DFT results

the gas-phase dissociative ionization e⁻ + MeSH → CH2SH⁺ + H + 2 e⁻, parent molecule: methanethiol by r2SCAN-D4//ωB97X-D3(BJ) (remark: not checked against measurements) => reaction threshold energy from thermochemistry at 0 K 11.53 eV
low-density amorphous InGaZnO4 (5.24 g/cm³), O atom (bonded to 1 In, 1 Ga and 1 Zn at 1.83 to 2.14 Å), defect-free, melt-quenched sample 3 by r2SCAN with semicore states (remark: such values missed their lab check; a learned potential made the glass) => C_Q (e²qQ/h) of ¹⁷O 4.70 MHz
6-atom Mo cluster on the bare NiAl(110) surface, most stable configuration found, no reaction with the surface by RPBE (remark: the same calculation in r2SCAN+rVV10 missed its lab check; a larger cell may hold a lower, longer shape) => island binding energy per atom with respect to well-separated adatoms (> 0 if bound) 1.80 eV, energy to remove one atom from the cluster as an isolated adatom 2.49 eV, excess energy per atom relative to the bulk metal 1.45 eV, E_bind per atom, free-atom reference (positive = stable) 4.20 eV, E_4 + E_2 − E_N (adsorbed clusters, N the total number of atoms) 1.40 eV
Ta((CH3)3CN)N adsorbed on N-terminated ε-TaN(10-11) by optB88-vdW//rev-vdW-DF2 (remark: the same calculation in rev-vdW-DF2 missed its lab check) => formation energy referenced to solid Ta and gas-phase CH4, NH3 and H2 0.02 eV
Ni [Fm-3m], Cu on Ni's site by DFT-PBEsol (remark: the same calculation in RPBE missed its lab check) => defect relaxation volume 0.8 Å3, slope of the defect formation energy versus biaxial strain in the (111) plane (tensile positive) -16 meV/%, strain derivative of the defect formation energy under uniaxial tension along [100] -3 meV/%
amorphous In-Ga-Zn oxide (In:Ga:Zn = 2:1:3), O atom (neighbours Zn at 1.96 Å (which has 4 O), Zn at 1.98 Å (4 O), Zn at 2.15 Å (4 O), In at 2.22 Å (6 O); H at 2.28 Å; 2.28 Å from the defect) at interstitial H (charge 0; as H on metal; nearest metals Zn at 1.7 Å, In at 2.0 Å, Zn at 2.8 Å, Zn at 2.9 Å and Zn at 3.0 Å) by HSE06 on r2SCAN geometries (remark: a learned potential made the glass; the structure isn't a minimum in HSE06; this form is never the stable one in HSE06) => isotropic ¹⁷O hyperfine constant a_iso -30.7 MHz, ¹⁷O hyperfine principal value (smallest in magnitude) -3.5 MHz, intermediate-magnitude ¹⁷O A-tensor principal component -3.8 MHz, largest-magnitude principal component of the oxygen-17 hyperfine interaction -84.7 MHz
the reaction Ru(cyclo[CCHCHCHCHCH])(chd)* → Ru(chd)* + cyclo[CCHCHCHCHCH]* on Ru/Si-terminated CsCl-type RuSi(110), chd: 1,3-cyclohexadiene by optB88-vdW//rev-vdW-DF2 (remark: this method puts whole depositions too far uphill) => reaction energy with each species adsorbed separately 0.18 eV
H-covered Ge(111), reaction SnH4(g) + H* → SnH3* + H2(g) (exchange with a surface group; the two bonds swap partners) at a surface Ge atom, 1.25 nm² cell by RPBE//r2SCAN+rVV10 (remark: not checked against measurements) => adsorption energy prior to reaction, negative for binding 0.11 eV, reaction energy at the most stable site found, from separated reactants to separated products -0.40 eV
short-circuited capacitor of tetragonal P4mm PbTiO3(001) with Rh-terminated RhAl(001) electrodes, 16 cation planes thick, ending in TiO2 below and PbO above, CsCl-type RhAl strained to fit the film, abrupt single-domain model, at the bottom electrode by PBEsol on r2SCAN+rVV10 geometries (remark: the same calculation in r2SCAN+rVV10 missed its lab check; the electrode is strained by up to 7.8%; carriers spilled into the film in r2SCAN+rVV10, so barriers and fields reflect a pinned band edge, not the interface; includes any change in the interface's bonding) => electron barrier change ΔΦ_n upon polarization switching (away from the electrode minus toward it) 1.15 eV
gaseous BMe(OH)2, name: dihydroxy(methyl)borane by binary-encounter-Bethe (BEB) theory on Hartree-Fock orbitals with an ωB97M-V threshold (remark: not checked against measurements) => total cross section for ionization by electron impact at 100 eV 7.74 Å², total cross section for ionization by electron impact at 200 eV 6.49 Å², total cross section for ionization by electron impact at 500 eV 3.97 Å², total cross section for ionization by electron impact at 1000 eV 2.45 Å²
intermediate state of parallel-stacked bilayer GaSe midway between the AbbA BccB and AbbA CaaC configurations, stacking listed bottom to top, anions in uppercase, under an out-of-plane electric field D/ε0, positive pointing up, fixed atomic positions by rev-vdW-DF2 (remark: not checked against measurements) => energy relative to AbbA BccB stacking at 2 V/nm 14.00 meV per unit cell
alpha-quartz SiO2 [P3_221], Br(O) center, total magnetic moment 1 μB for q = 0 and 0 μB for q = -1 by DFT-HSE06 => acceptor ionization energy (-1/0) 5.69 eV, charge-state transition level (-1/0) under the CBM 2.13 eV